Simulation summary

We ran DFT-r2SCAN on a (001)-oriented surface of ordered Ba0.0625Sr0.9375 (space group P4/mmm) (terminated by 2 Sr over BaSr) and found that its work function is 2.5 eV. We ran DFT-r2SCAN on a (20-1)-oriented surface of O5Sc5Si (space group C2/m) (terminated by half a layer of Sc over Sc2O3) and found that its work function is 2.5 eV.